Calculated properties

α-quartz SiO2 (10-10) slab, vicinal silanol coverage 7.6 nm⁻², etch step (*O)2SiF2 + HF(g) → (*O)SiF3 + *OH (HF breaking the Si-O back bond, with a neighbouring group of the surface as the proton's relay; once the site has reacted with 1 HF), 1.31 nm² cell by HSE06-D3(BJ)//r²SCAN+rVV10 (remark: not checked against measurements) => ΔE_ads prior to reaction (< 0 when bound) -0.70 eV, product energy relative to the separated reactants -0.37 eV, reaction energy from separated reactants to product at the most favorable site found -0.48 eV
substitutional Au on the Zr site in amorphous Zr41Si11N48, mean over sites by RPBE on r²SCAN geometries (remark: not checked against measurements; a learned potential made the glass; some hops differ from the host atom's; only 2 sites gave a value; sites were chosen for an easy hop of the host's atom) => energy gained on bringing a Zr vacancy from far away to a neighbouring site -0.26 eV, ΔQ relative to Zr self-diffusion (ΔEm − Eb, vacancy mechanism, Eb > 0 for attraction) -1.68 eV